Compound	Space group	System	experiment	Functional	Calculated bandgap energy [eV]
Lu4SO5	C2	-	-	HSE06@PBE	4.93
SnGe2O6	C2	-	-	DFT (PBEsol)	2.57
CrB	Cmcm	(001) surface, 4.3 Å film	bulk CrB (orthorhombic, Bf type, Cmcm): band gap = 0 eV (metallic, no gap)	DFT (LDA)	0.00
Ge3Sn	P3m1	-	-	LAK	0.00